| compound | space group | case | method | remark | charge state stable across the entire band gap [e] |
|---|---|---|---|---|---|
| As1 Ga1 | - | N_As center | DFT-HSE06 | shallow levels aren't counted | 0 |
| Si | - | Cl_i-Te_Si complex | DFT-HSE06 | shallow levels aren't counted | 1 |
| Ga1 In1 O4 Zn1 | No. 10 | Si_Ga-Al_Zn complex, atomically ordered alloy | DFT-HSE06 | shallow levels aren't counted | 2 |